Computed values

| crystal | theory | remark | result |
|---|---|---|---|
| Ge0.5Si0.5/Sn0.09375Si0.90625 heterojunction, strained to Ge (001) | HSE06 + SOC | the electron barrier from the first layer into the second missed its lab check | conduction band discontinuity ΔEc (positive if higher in the second layer) -0.215 eV; valence band discontinuity ΔEv (positive if higher in the first layer) 0.204 eV; theoretical bandgap of the second layer 0.662 eV |
| In0.1875Al0.625Ga0.1875N/GaN on GaN(0001) | HSE06 + SOC | the electron barrier from the first layer into the second missed its lab check | conduction band discontinuity ΔEc (positive if higher in the second layer) -0.095 eV |
| Ga0.875In0.125N/In0.25Al0.4375Ga0.3125N heterojunction, strained to Ga0.875In0.125N (0001) | HSE06 + SOC | the electron barrier from the first layer into the second missed its lab check | conduction band discontinuity ΔEc (positive if higher in the second layer) 0.112 eV |
| GaSb/In0.8125Ga0.1875P0.3125Sb0.6875 on GaSb(001) | HSE06 + SOC | - | conduction band discontinuity ΔEc (positive if higher in the second layer) -0.300 eV; theoretical bandgap of the second layer 0.335 eV |